DFT results

* InNiPtTi (F-43m): DFT-r2SCAN σ_abs/V for a small spherical nanoparticle in water at λ = 400–700 nm 11 μm²/μm³, σ_abs/V for a small spherical nanoparticle in water at λ = 700–1350 nm 6.6 μm²/μm³
* AgAu4Sc (C2/m): DFT-r2SCAN σ_abs/V for a small spherical nanoparticle in water at λ = 400–700 nm 19 μm²/μm³, σ_abs/V for a small spherical nanoparticle in water at λ = 700–1350 nm 6.1 μm²/μm³